DFT results

Task: estimate the HISS result for neutral interstitial Li in VLiRb<sub>2</sub>Br<sub>6</sub> (P-3m1) (30-atom simulation cell).
Answer: M<sub>tot</sub> per cell 7 μ_B and highest spin magnetic moment among all atomic sites 2.336 μ_B